Simulation summary

Li2SiSe3 (Cmc21) / r2SCAN shifted to the HSE06 gap / refractive index n (λ → ∞) 2.20 / high-frequency dielectric constant 4.86 / n at 589 nm 2.31 / long-wavelength birefringence 0.068 / refractive-index anisotropy at 589 nm 0.096 / Abbe number (ν_d) 15
Ba2Pd4InSn (P-3m1) / r²SCAN / incompressibility 56 GPa